Crystal; Symmetry; System; Theory; Remark; Result
platinum dialuminide; #225; N(i) migration, at 1 bar N2, assuming a dilute solution and no compound formation; RPBE + harmonic transition-state theory on rescaled r2SCAN geometries and vibrations; "not checked against measurements; a lower, broken-up form of the interstitial isn't counted"; "common logarithm of the permeability coefficient in atoms per metre per second at 100 °C -8.3; common logarithm of the permeability coefficient in atoms per metre per second at 400 °C 3.6; common logarithm of the permeability coefficient in atoms per metre per second at 800 °C 9.2"
OsAl; Pm-3m; B migration by the interstitial mechanism, under 1 bar each of B2H6 and H2, as if the solution stayed dilute and no compound formed; RPBE + harmonic transition-state theory on rescaled r2SCAN geometries and vibrations; not checked against measurements; common logarithm of the permeability coefficient in atoms per metre per second at 100 °C -6.7
dipalladium silicide; #189; N(i) migration, along [001], the fastest diffusion direction, p(NH3) = p(H2) = 1 bar, assuming a dilute solution and no compound formation; PBEsol + harmonic transition-state theory on rescaled r2SCAN geometries and vibrations; "not checked against measurements; one saddle of the network is mostly a move of host atoms, with an assumed prefactor"; "common logarithm of the permeability coefficient in atoms per metre per second at 100 °C -30.4; common logarithm of the permeability coefficient in atoms per metre per second at 400 °C -6.5; common logarithm of the permeability coefficient in atoms per metre per second at 800 °C 4.8"
Co; P63/mmc; B migration by the interstitial mechanism, ferromagnetic, in the fastest direction, within the (001) plane, under 1 bar each of B2H6 and H2, as if the solution stayed dilute and no compound formed; RPBE + harmonic transition-state theory; "this method missed its lab check on diffusivities; beyond the dilute limit, so only a formal value"; "common logarithm of the permeability coefficient in atoms per metre per second at 400 °C 17.5; common logarithm of the permeability coefficient in atoms per metre per second at 800 °C 21.6"
scandium trialuminide; #221; B(i) migration, p(B2H6) = p(H2) = 1 bar, assuming a dilute solution and no compound formation; PBEsol + harmonic transition-state theory on rescaled r2SCAN geometries and vibrations; not checked against measurements; "common logarithm of the permeability coefficient in atoms per metre per second at 100 °C -13.5; common logarithm of the permeability coefficient in atoms per metre per second at 400 °C 4.8"
gold; #225; O(i) migration, p(H2O) = p(H2) = 1 bar, assuming a dilute solution and no compound formation; RPBE + harmonic transition-state theory on rescaled r2SCAN geometries and vibrations; the same calculation in r2SCAN missed its lab check on diffusivities; "common logarithm of the permeability coefficient in atoms per metre per second at 100 °C -35.7; common logarithm of the permeability coefficient in atoms per metre per second at 400 °C -10.5; common logarithm of the permeability coefficient in atoms per metre per second at 800 °C 1.3"
tantalum heminitride; #162; Cl(i) migration, at rest Cl takes a site of N and pushes that atom out, in the fastest direction, within the (001) plane, under 1 bar each of HCl and H2, as if the solution stayed dilute and no compound formed; PBEsol + harmonic transition-state theory on rescaled r2SCAN geometries and vibrations; "not checked against measurements; the lowest interstitial has a host atom off its site, which may take a high barrier to reach; the small cell strains the saddle, raising its energy; reaching this path from the most stable site may cost more"; "common logarithm of the permeability coefficient in atoms per metre per second at 100 °C -72.9; common logarithm of the permeability coefficient in atoms per metre per second at 400 °C -33.1; common logarithm of the permeability coefficient in atoms per metre per second at 800 °C -14.6"
Mo; Im-3m; N migration by the interstitial mechanism, under 1 bar each of NH3 and H2, as if the solution stayed dilute and no compound formed; PBEsol + harmonic transition-state theory on rescaled r2SCAN geometries and vibrations; the same calculation in r2SCAN missed its lab check on diffusivities; "common logarithm of the permeability coefficient in atoms per metre per second at 100 °C -4.2; common logarithm of the permeability coefficient in atoms per metre per second at 400 °C 8.2; common logarithm of the permeability coefficient in atoms per metre per second at 800 °C 14.2"
cobalt monosilicide; #198; F(i) migration, at 1 bar F2, assuming a dilute solution and no compound formation; r2SCAN + harmonic transition-state theory; not checked against measurements; "common logarithm of the permeability coefficient in atoms per metre per second at 100 °C -29.2; common logarithm of the permeability coefficient in atoms per metre per second at 400 °C -8.0; common logarithm of the permeability coefficient in atoms per metre per second at 800 °C 1.9"
cobalt monoaluminide; #221; F(i) migration, at 1 bar F2, assuming a dilute solution and no compound formation; PBEsol + harmonic transition-state theory on rescaled r2SCAN geometries and vibrations; "not checked against measurements; run without spin, though r2SCAN would give the crystal moments"; "common logarithm of the permeability coefficient in atoms per metre per second at 100 °C -2.8; common logarithm of the permeability coefficient in atoms per metre per second at 400 °C 6.6; common logarithm of the permeability coefficient in atoms per metre per second at 800 °C 11.1"
TiN; Fm-3m; F migration by the interstitial mechanism, under 1 bar each of HF and H2, as if the solution stayed dilute and no compound formed; r2SCAN+rVV10 + harmonic transition-state theory on rescaled r2SCAN geometries and vibrations; not checked against measurements; "common logarithm of the permeability coefficient in atoms per metre per second at 100 °C -66.8; common logarithm of the permeability coefficient in atoms per metre per second at 400 °C -29.1; common logarithm of the permeability coefficient in atoms per metre per second at 800 °C -11.5"
ruthenium monoaluminide; #221; O(i) migration, at 1 bar O2, assuming a dilute solution and no compound formation; r2SCAN + harmonic transition-state theory; "not checked against measurements; beyond the dilute limit, so only a formal value"; "common logarithm of the permeability coefficient in atoms per metre per second at 100 °C 7.5; common logarithm of the permeability coefficient in atoms per metre per second at 400 °C 12.2; common logarithm of the permeability coefficient in atoms per metre per second at 800 °C 14.5"
TiAl; P4/mmm; P migration by the interstitial mechanism, in the fastest direction, along [001], under 1 bar of P2, as if the solution stayed dilute and no compound formed; PBEsol + harmonic transition-state theory on rescaled r2SCAN geometries and vibrations; "not checked against measurements; run without spin, though r2SCAN would give the crystal moments"; "common logarithm of the permeability coefficient in atoms per metre per second at 400 °C 8.7; common logarithm of the permeability coefficient in atoms per metre per second at 800 °C 12.3"
columbium; #229; O(i) migration, at 1 bar O2, assuming a dilute solution and no compound formation; r2SCAN + harmonic transition-state theory; "this method missed its lab check on diffusivities; beyond the dilute limit, so only a formal value"; "common logarithm of the permeability coefficient in atoms per metre per second at 100 °C 60.8; common logarithm of the permeability coefficient in atoms per metre per second at 400 °C 41.7; common logarithm of the permeability coefficient in atoms per metre per second at 800 °C 32.9"
iridium; #225; N(i) migration, p(NH3) = p(H2) = 1 bar, assuming a dilute solution and no compound formation; RPBE + harmonic transition-state theory on rescaled r2SCAN geometries and vibrations; the same calculation in r2SCAN missed its lab check on diffusivities; "common logarithm of the permeability coefficient in atoms per metre per second at 100 °C -53.5; common logarithm of the permeability coefficient in atoms per metre per second at 400 °C -19.0; common logarithm of the permeability coefficient in atoms per metre per second at 800 °C -2.8"
titanium disilicide; #63; H(i) migration, over-barrier hopping only, along [100], where transport is fastest, 1 bar H2 atmosphere, treated as an ideal dilute solution without compound formation; r2SCAN + harmonic transition-state theory; not checked against measurements; "common logarithm of the permeability coefficient in atoms per metre per second at 100 °C 0.1; common logarithm of the permeability coefficient in atoms per metre per second at 400 °C 8.7; common logarithm of the permeability coefficient in atoms per metre per second at 800 °C 12.6"